Simulation summary

ordered Rb0.5Li0.5AgCl2 in I222 was studied in r²SCAN+rVV10, where its cell volume per atom equals 24.4 Å³ per atom. La3ScGe3 in Pnma was studied in r²SCAN, where its cell volume per atom equals 26.4 Å³ per atom. Sn2GeO4 in Pc was studied in r²SCAN+rVV10, where its cell volume per atom equals 15.9 Å³ per atom. Fe6GaH in R-3 was studied in GGA-PBEsol, where its cell volume per atom equals 10.1 Å³ per atom. Li2Si in I4/mmm was studied in r²SCAN, where its cell volume per atom equals 15.4 Å³ per atom. Within r²SCAN, Zr2Mn5Sn3 in P3m1 is found to have a cell volume per atom of 18.5 Å³ per atom. La5Ni2As in Cc was studied in r²SCAN, where its cell volume per atom equals 27.6 Å³ per atom. Li2PO3F in R-3 was studied in r²SCAN, where its cell volume per atom equals 11.5 Å³ per atom. TiRuO4 in P21/c was studied in r²SCAN, where its cell volume per atom equals 10.4 Å³ per atom. MgInZrN3 in P21 was studied in r²SCAN, where its cell volume per atom equals 14.6 Å³ per atom. KTlHg2Te4 in I-42m was studied in r²SCAN+rVV10, where its cell volume per atom equals 35.4 Å³ per atom. Zr3Cu5 in Cmcm was studied in r²SCAN, where its cell volume per atom equals 15.9 Å³ per atom. BiSc2AlTe5 in Pm was studied in r²SCAN+rVV10, where its cell volume per atom equals 31.3 Å³ per atom. Within r²SCAN, Cu3RuO5 in P-1 is found to have a cell volume per atom of 10.6 Å³ per atom. AlSiNSeF2 in Pm was studied in r²SCAN+rVV10, where its cell volume per atom equals 15.1 Å³ per atom. B3P3N8 in C2 was studied in HSE, where its cell volume per atom equals 7.5 Å³ per atom. CuMnSbO4 in P2/m was studied in r²SCAN+U, where its cell volume per atom equals 14.3 Å³ per atom. Within r²SCAN+rVV10, Ni2Cu3Bi3 in Cmcm is found to have a cell volume per atom of 17.2 Å³ per atom. Within r²SCAN+rVV10, RhZrSbSe5 in Pm (spin polarization neglected) is found to have a cell volume per atom of 25.6 Å³ per atom. Within r²SCAN+U, CuTiO2 in Cmcm is found to have a cell volume per atom of 11.8 Å³ per atom. Within r²SCAN+U, YCoMnF7 in P21/c is found to have a cell volume per atom of 12.4 Å³ per atom. Ni2ZrO4 in P21/c was studied in r²SCAN+U, where its cell volume per atom equals 10.9 Å³ per atom. Within r²SCAN, GeTaO4 in Pmmn is found to have a cell volume per atom of 13.2 Å³ per atom. Within r²SCAN+U, FeTiO3F in P41 is found to have a cell volume per atom of 10.8 Å³ per atom.